{"compound": "MnSb2F12", "space_group": "P-1", "system": "sheet, 1 layer", "method": "rVV10", "IP [eV]": 7.9}
{"compound": "Bi2Sb2Se5S", "system": "two-dimensional crystal", "method": "HSE06@PBE", "IP [eV]": 5.9}
{"compound": "InGaSe2", "space_group": "R3m", "system": "two-dimensional crystal, thickness 1 layer", "method": "PBEsol+D3(BJ)", "remark": "doubtful", "IP [eV]": 6.1}
{"compound": "cubic diamond (C)", "system": "(111) slab, H-passivated thin film, t = 8.2 Å", "method": "DFT-LDA", "IP [eV]": 3.9}
{"compound": "HfSi2C3", "space_group": "Cmc21", "system": "(110) surface, 9.9 Å film", "method": "DFT (r2SCAN)", "IP [eV]": 3.7}
{"compound": "MnP2SnSe4S2", "system": "two-dimensional crystal", "method": "DFT (r2SCAN)", "IP [eV]": 5.2}
{"compound": "GeO2", "system": "film, in (001) orientation,, thickness of about 7 Å, with substitution of the outermost Ge by Sn", "method": "DFT (PBEsol)", "IP [eV]": 5.7}
{"compound": "InGaO3", "space_group": "R-3", "system": "(0001) surface, 18.8 Å film", "method": "PBE+D3(BJ)", "IP [eV]": 6.3}
{"compound": "wurtzite GaP", "space_group": "P63mc", "system": "(10-10) surface, 6.7 Å film", "method": "DFT (PBE)", "IP [eV]": 5.3, "expt.": "GaP (F-43m): ionisation energy 6 eV (approximate)"}
{"compound": "InN", "system": "(10-10) slab, film 12.3 angstroms in thickness", "method": "DFT-LDA", "IP [eV]": 5.3}
{"compound": "HfSiO4", "space_group": "F-43m", "system": "(110) slab, film 11.7 angstroms in thickness", "method": "DFT-LDA", "IP [eV]": 5.8}
{"compound": "Te5Se", "space_group": "C2", "system": "(100) slab, film 11.8 angstroms in thickness", "method": "r2SCAN+rVV10", "IP [eV]": 5.4}
{"compound": "MgZnO2", "space_group": "P4/mmm", "system": "(110) slab, film 4.2 angstroms in thickness", "method": "PBE+D4", "IP [eV]": 4.5}
{"compound": "WMoTe4", "space_group": "Pmmn", "system": "two-dimensional crystal, thickness 1 layer", "method": "HSE06@PBE", "IP [eV]": 4.9}
{"compound": "SiO2", "space_group": "Pna21", "system": "(010) surface, 10.7 Å film", "method": "DFT (PBE)", "IP [eV]": 8.1, "expt.": "SiO2 (amorphous): ionisation energy 9.4 eV"}
{"compound": "Si3N4", "system": "(0001) film, about 7 Å thick", "method": "HSE06@PBE", "IP [eV]": 6.7}
{"compound": "wurtzite MgSe", "space_group": "P63mc", "system": "(11-20) surface, 8.4 Å film", "method": "DFT (PBE)", "IP [eV]": 6.6}
{"compound": "Ga2NAs", "space_group": "P3m1", "system": "(11-20) slab, film 5.4 angstroms in thickness", "method": "DFT (PBE)", "IP [eV]": 5.1}
{"compound": "ScAlN2", "space_group": "P3m1", "system": "(11-20) slab, film 5.0 angstroms in thickness", "method": "revPBE", "IP [eV]": 3.9}
{"compound": "GaAlP2", "space_group": "P3m1", "system": "(11-20) surface, 7.7 Å film", "method": "DFT (PBEsol)", "IP [eV]": 5.7}
{"compound": "BaAg2S2", "space_group": "P-3m1", "system": "(11-20) surface, 4.4 Å film", "method": "HSE06@PBE", "IP [eV]": 4.7}
{"compound": "monoclinic NaOH", "space_group": "P2_1/m", "system": "(010) slab, film 8.4 angstroms in thickness", "method": "HSE06@PBE", "IP [eV]": 5.6}
{"compound": "AlBAsSb", "space_group": "R3m", "system": "(11-20) surface, 7.8 Å film", "method": "hybrid DFT (HSE06)", "IP [eV]": 5.4}
{"compound": "Li4Cl3Br", "space_group": "C2/m", "system": "(010) slab, film 3.6 angstroms in thickness", "method": "DFT (PBEsol)", "IP [eV]": 6.8}